First-principles data

crystal & space group & method & E$_{f}$ [eV atom⁻¹] & experimental value \\
\hline
intermetallic Al$_{4}$NiZn$_{3}$ & P4/mmm & DFT (PBEsol) & -0.13 & - \\
cadmium lead telluride CdPb$_{3}$Te$_{4}$ & Pmm2 & DFT (PBEsol) & -0.33 & - \\
cadmium tin telluride CdSn$_{3}$Te$_{4}$ & P4/mmm & DFT (LDA) & -0.24 & - \\
molybdenum tungsten oxide MoW$_{3}$O$_{6}$ & R3 & DFT (PBEsol) & -1.68 & - \\
intermetallic LuAgZn$_{2}$ & Fm-3m & PET-OMat-S (machine-learned potential) & -0.25 & - \\
MgAl2O4 & Imma & DFT (r2SCAN) & -3.22 & MgAl2O4 (spinel, Fd-3m): formation enthalpy = -2299.9 kJ/mol, or -3.4053 eV/atom \\
intermetallic Ta$_{2}$Cu & P2$_{1}$/m & hybrid DFT (HSE06) & 0.11 & - \\
intermetallic Mg$_{6}$Au$_{2}$Pd & P-3m1 & rMS-RPBEl & -0.48 & - \\